First-principles data

compound & symmetry & case & theory & remark & result \\
\hline
monoclinic ScAuCs$_{2}$H$_{6}$ & Cm & - & PBEsol & - & mean atomic volume 21.5 A^3/atom \\
hexagonal francium lutetium sulfide (FrLuS$_2$) & P6$_3$/mmc, No. 194 & - & r2SCAN & - & mean atomic volume 28.6 A^3/atom \\
K2AcLaTe4 & P2/m & - & SOGGA & - & formation enthalpy -1.39 eV atom⁻¹ \\
Ca4Au2SbP & P2/m & - & HSE06 & doubtful: the gap is so narrow that the bands may be crossed or inverted & computed smallest direct gap 0.143 eV \\
Sr2Au & P-3m1 & - & r2SCAN+SOC & - & mean atomic volume 42.2 A^3/atom \\
rhombohedral magnesium aluminum gallium oxide (Mg$_2$Al$_3$GaO$_8$) & R$\bar{3}$m, No. 166 & - & r2SCAN & - & maximum zone-centre phonon frequency ω$_{max}$ of the modelled cell 750.6 1/cm; alloy formation enthalpy from the Fd$\bar{3}$m parent compounds MgAl$_2$O$_4$ and MgGa$_2$O$_4$ 5.576 meV atom⁻¹ \\
RbN3 & R-3m & - & SG4 & - & conduction-band effective mass 1.03 mₑ \\
hexagonal GeCu & P6$_3$/mmc, No. 194 & - & MS2 & - & formation enthalpy 0.03 eV atom⁻¹ \\
orthorhombic intermetallic Mo$_2$Pd$_5$Ir & Amm2, No. 38 & - & AM05 & - & mean atomic volume 14.4 A^3/atom \\
VPt3 & Pm-3m & - & HSE06 & - & lowest optical phonon frequency at Γ (imaginary shown as negative) 123.3 1/cm \\
3C-aluminum nitride & - & -1% biaxial strain in the (001) plane & TM & - & energy difference ΔE with respect to the unstrained lattice 1.919 meV atom⁻¹; mean in-plane stress σ$_∥$ (positive = tensile) -2.900 GPa \\
tetragonal intermetallic Rh$_2$Cd$_3$AuZn$_6$ & I4mm, No. 107 & - & HSE06 & - & mean atomic volume 16.2 A^3/atom \\
rhombohedral CsBa$_2$O$_6$I & R3, No. 146 & - & PBEsol & - & average high-frequency dielectric constant 3.376; isotropically averaged refractive index n(λ → ∞) 1.837; birefringence (n$_e$ − n$_o$) -0.049 \\
orthorhombic zirconium titanium nickel silicide (ZrTiNiSi$_3$) & Amm2, No. 38 & - & PET-OMat-S (machine-learned potential) & - & mean atomic volume 15.1 A^3/atom \\
monoclinic B$_4$As$_3$P & Cm, No. 8 & - & HSE06 & doubtful: it includes the strain energy of another functional's geometry & alloy formation enthalpy from the P63mc parent compounds BP and BAs 13.29 meV atom⁻¹ \\
CdHgZn2Se4 & R3m & - & PBEsol & - & bulk modulus B 57 GPa \\
tetragonal intermetallic WIr$_2$Cu & I4/mmm, No. 139 & - & BEEF-vdW & - & mean atomic volume 14.4 A^3/atom \\
Sr₂OIBr & Ima2, no. 46 & +1.5% (100) biaxial strain, out-of-plane dimension fixed & PBEsol & - & lowest optical phonon frequency at Γ (imaginary shown as negative) 31.29 1/cm; average high-frequency dielectric constant 3.728; isotropically averaged refractive index n(λ → ∞) 1.931 \\
rhombohedral ordered CdS$_{0.2}$Te$_{0.8}$ & R3m, No. 160 & -0.8% uniaxial strain along [1-100] & MN12-SX & - & computed smallest direct gap 1.012 eV \\
monoclinic cadmium mercury magnesium sulfide (CdHg$_2$MgS$_4$) & Cm, No. 8 & - & r2SCAN & - & formation enthalpy -0.73 eV atom⁻¹ \\
Rb2PdF5 & P4/mmm & - & r2SCAN & without LO-TO splitting & highest-frequency Γ mode without LO–TO splitting 537 1/cm \\
monoclinic silver thallium tantalum oxide (AgTl$_2$TaO$_4$) & Cm, No. 8 & - & LDA & - & m$_h$* (harmonic average over directions) 1.782 mₑ \\
trigonal scandium indium aluminum nitride (Sc$_2$InAlN$_4$) & P3m1, No. 156 & - & PET-OMAD-S (machine-learned potential) & - & elastic modulus C$_{44}$ 50.69 GPa; Poisson's ratio (Hill) 0.355; longitudinal acoustic velocity (polycrystalline average) 6.842 km/s; polycrystalline shear wave velocity 3.239 km/s; θ$_D$ from elastic constants 455.7 K \\
hexagonal Fe$_3$Pt$_3$Sb$_2$As & P$\bar{6}$, No. 174 & on the lattice of Fe3Ni3Sb2As & PBEsol+DMFT & - & long-time d-shell moment in the paramagnet (maximum over sites) 1.923 μ_B; largest equal-time local magnetic moment of any d shell 2.354 μ_B \\
Al4P3Sb & Amm2 & -1% uniaxial strain along [100] & PBEsol & - & mean atomic volume 22.3 A^3/atom \\
tetragonal intermetallic PdCu$_2$Ga & P4/mmm, No. 123 & - & PBEsol & - & θ$_D$ from elastic constants 329.6 K \\
Mg2Al2S3Te2 & P-3m1 & -1.6% biaxial strain in the (0001) plane & MACE-MPA-0+D3(BJ) (machine-learned potential) & without LO-TO splitting & highest-frequency Γ mode without LO–TO splitting 558 1/cm \\
PdNiGe2Si2 & R-3m & on the lattice of CoNiGe2Si2 & PBEsol & - & DOS near E$_F$ (about ±0.2 eV) 0.323 states/eV per atom \\
CaTlO6I & P312 & - & r2SCAN & - & lowest optical phonon frequency at Γ (imaginary shown as negative) 49.15 1/cm; average high-frequency dielectric constant 3.679; isotropically averaged refractive index n(λ → ∞) 1.918 \\
L21-Ni$_2$TiAl & - & - & PBEsol & without LO-TO splitting & highest-frequency Γ mode without LO–TO splitting 328 1/cm \\
tetragonal CuIn$_3$As$_2$Se$_2$ & P$\bar{4}$m2, No. 115 & - & r2SCAN & - & lattice parameter a 4.246 Å; lattice parameter c 11.78 Å; mass per unit volume 5.595 g cm⁻³; average nearest-neighbor distance ⟨d$_{NN}$⟩ 2.559 Å \\
orthorhombic ordered Cd$_{0.5}$Hg$_{0.5}$S & Pmc2$_1$, No. 26 & - & PET-OMAD-S (machine-learned potential) & - & mean atomic volume 25.0 A^3/atom \\